First-principles data

compound, symmetry, functional, result
hexagonal Ta2NiAl3, P63/mmc, rev-vdW-DF2, calculated band gap 0.00 eV
tetragonal HfCo2Au, P4/mmm, LDA+SOC, calculated band gap 0.00 eV
WPt3Zn2, P4/mmm, HSEsol, bulk modulus K 231 GPa
rhombohedral SrAg2PbCl6, R-3, HISS, "calculated direct gap E_g,dir 5.346 eV"